First-principles data

Crystal, Theory, Remark, Thickness gain [Å], Energy difference ΔE per cation relative to the parent oxide crystal [eV]
amorphous SiO2/HfO2 with an oxide layer of 75% Ba and 25% Mg, DFT-r2SCAN, a learned potential made the glass, 2.72, -1.14
amorphous SiO2/HfO2 with an oxide layer of 75% Pa and 25% Ta, DFT-r2SCAN, a learned potential made the glass, 3.32, 0.231